Computed values

Within r2SCAN molecular dynamics, the recoil ejection of Cu from the surface of bare Cu(111) (kick along the outward normal to the Cu atom, which has 9 Cu-Cu bonds to the surface and is outermost, 0.66 nm² cell at 0 K) (remark: not checked against measurements; may be off, as the trajectory didn't conserve energy well) is found to have an estimated outward kinetic energy of the ejected Cu atom after a recoil of 5.187 eV of 0.17 eV.